An ordered monolayer of the alcohol C10H5F17O (R-OH → RO* + ½ H2, R = 1H,1H,2H,2H-perfluorodecyl) on bare Ni(111) (2.4 molecules per nm², 1 per cell) was studied in r2SCAN+rVV10 on rev-vdW-DF2 geometries (remark: this kind of calculation missed its lab check; such changes were mostly too negative), where its work function shift ΔΦ on coating equals -0.58 eV.
An ordered monolayer of the alkyne C6H10 (R-C≡CH → RCC* + ½ H2, R = butyl) on pristine Ir(111) (areal density 4.49 nm⁻², 2-molecule supercell) was studied in r2SCAN+rVV10 on rev-vdW-DF2 geometries (remark: this kind of calculation missed its lab check; such changes were mostly too negative), where its work function shift ΔΦ on coating equals -2.28 eV.
Within optB88-vdW on rev-vdW-DF2 geometries, an ordered monolayer of the phosphonic acid C10H6F17O3P (R-PO(OH)2 → RPO3H* + H*, R = 1H,1H,2H,2H-perfluorodecyl, H* on a surface anion) on pristine (101̄0) surface of wurtzite ZnO (areal density 2.98 nm⁻², 1-molecule supercell) (remark: this kind of calculation missed its lab check; such changes were mostly too negative) is found to have a surface-dipole contribution to the work function change on coating (vacuum-level step, no band bending) of 1.17 eV.
An ordered monolayer of the thiol C12H23F3S (R-SH → RS* + ½ H2, R = 12,12,12-trifluorododecyl) on bare Ta(110) (4.35 molecules per nm², 1 per cell) was studied in r2SCAN+rVV10 on rev-vdW-DF2 geometries (remark: this kind of calculation missed its lab check; such changes were mostly too negative), where its work function shift ΔΦ on coating equals -1.28 eV.